Calculated properties

| Formula | Symmetry | Functional | Remark | Highest phonon wavenumber at q = 0 (without LO–TO splitting) [cm⁻¹] |
|---|---|---|---|---|
| In$_{3}$Sn | C2/m, monoclinic | PBEsol | without LO-TO splitting | 111 |
| Cs$_{2}$CuInCl$_{6}$ | P$\bar{3}$m1, trigonal | PET-OMAD-S (machine-learned potential) | without LO-TO splitting | 270 |